crystal, case, theory, "Q_Bader(Zr), mean [e]", "Q_Bader(O), mean [e]"
orthorhombic Pca2₁ ZrO2, "(001) film, ε_xx = ε_yy = +2%", r²SCAN+rVV10, 2.69, -1.35